Simulation summary

crystal, case, theory, remark, log10 of the uptake rate on Mo2N(001) over that on HfO2 (250 °C), log10 of the uptake rate on Mo2N(001) over that on HfO2 (400 °C), log10 of the uptake rate on Mo2N(001) over that on HfO2 (550 °C)
bare β-Mo2N(001) versus amorphous HfO2 with 6.7 OH per nm², "initial uptake of MoO2Cl2 with no inhibitor, under 10 Pa of precursor", transition-state theory on r2SCAN+rVV10 (no better than guessing on published processes), "this method missed its lab check on sticking probabilities; first steps on ideal surfaces, not a film's selectivity; one patch of a glass that a learned potential made; the slab has a lower form; this approach missed its lab check on selectivity; uptake on Mo2N(001) may be too high", 0.0, 0.0, 0.0